When GeSiS3 (Pc, no. 7) is calculated with r2SCAN+rVV10, the density is 2.69 g/cm³, the formation energy with respect to competing phases is 43 meV atom⁻¹ and the cohesive energy E_c is 4.14 eV atom⁻¹.
When GdHfO2N (Pnma) is calculated with DFT-r2SCAN, the largest atom-resolved magnetic moment is 6.85 μ_B, the magnetic polarization J is 0.00 T and the energy of the lowest non-ferromagnetic order relative to the ferromagnetic state is -2 meV per magnetic atom.
When intermetallic Y2ThIr9 (R-3m, no. 166) is calculated with DFT-r2SCAN, the particle elongation (Gibbs–Wulff construction) is 1.02, the equilibrium crystal shape (ECS) flatness is 1, the proportion of the equilibrium particle surface occupied by the dominant facet type is 20 %, the average surface energy γ_avg of the Wulff particle is 2.16 J/m2, the formation energy of a 5 nm nanoparticle is -0.400 eV atom⁻¹ and the sphericity of the Wulff shape is 0.97.
When ordered ZnGe0.5Si0.5As2 (I-4, no. 82) is calculated with r2SCAN+rVV10, the V/N is 21.8 Å^3/atom.
When Gd12Ga4O23 (gadolinium gallium oxide) (Pm, no. 6) is calculated with DFT-r2SCAN, the V/N is 14.2 Å^3/atom.
When LaPdGe (lanthanum palladium germanide) (P4/nmm, no. 129) is calculated with DFT-r2SCAN, the formation enthalpy is -0.86 eV atom⁻¹.
When Ti5Si3C (P63/mcm, no. 193) is calculated with DFT-r2SCAN, the V/N is 13.8 Å^3/atom.
We ran r2SCAN+rVV10 on Li7Ag5Sc4Sn4O20 (C2/m, no. 12) and found that its magnetic moment per atom is 0.00 μB per atom.
When intermetallic YPt5In2 (I4/mmm, no. 139) is calculated with DFT-r2SCAN, the formation enthalpy is -0.78 eV atom⁻¹.
When CsHf12RhZn3Bi4 (Amm2) is calculated with r2SCAN+rVV10, the formation enthalpy is -0.30 eV atom⁻¹.
When intermetallic Hf5Ru8In5 (Cmmm, no. 65) is calculated with DFT-r2SCAN, the magnetic moment per atom is 0.00 μB per atom.
When Cu4CdZnGe2O8 (P2/c) is calculated with HSEsol, the magnetic moment per atom is 0.00 μB per atom.
We ran DFT-r2SCAN on tantalum pentoxide (Ta2O5) (I4/m, no. 87) and found that its magnetic moment per atom is 0.00 μB per atom.
We ran r2SCAN+rVV10 on InGa3S5 (indium gallium sulfide) (R32, no. 155) and found that its magnetic moment per atom is 0.00 μB per atom.
When intermetallic Ti2W (P-3m1, no. 164) is calculated with DFT-r2SCAN, the shear modulus is 52 GPa and the Young's modulus E is 141 GPa.
When MgAu2O4 (magnesium gold oxide) (C2/c, no. 15) is calculated with DFT-r2SCAN, the V/N is 11.9 Å^3/atom.
When intermetallic CoNi3Al4 (Im-3m, no. 229) is calculated with DFT-r2SCAN, the formation enthalpy is -0.65 eV atom⁻¹.
We ran DFT-HSE06 on ordered Ga0.2Al0.8As0.5P0.5 (P-4m2, no. 115) and found that its calculated bandgap energy is 1.84 eV.
We ran r2SCAN+rVV10 on Si2O(BO3)2 (Pnn2, no. 34) and found that its formation enthalpy is -2.77 eV atom⁻¹.
When Zr33Pd2Au10C30 (zirconium palladium gold carbide) (P3, no. 143) is calculated with DFT-r2SCAN, the V/N is 14.2 Å^3/atom.
When YScO2(O2) (Cm, no. 8) is calculated with DFT-r2SCAN, the formation enthalpy is -3.16 eV atom⁻¹.
When Mg8Hg7TcSe8S8 (R3m, no. 160) is calculated with r2SCAN+rVV10, the V/N is 25.5 Å^3/atom.
We ran DFT-r2SCAN on the (103) face of SrPd2As2 (strontium palladium arsenide) (P4/nmm, no. 129) and found that its workfunction is 3.88 eV.
We ran r2SCAN+rVV10 on YBiS3 (yttrium bismuth sulfide) (Pnma, no. 62) and found that its shear modulus is 31 GPa and its Young's modulus E is 80 GPa.